Calculated properties

1. gallium phosphide (GaP), fluorine interstitial, charge -1: r2SCAN meta-GGA on-site IFC of F (isotropic) 4.6 eV/Å²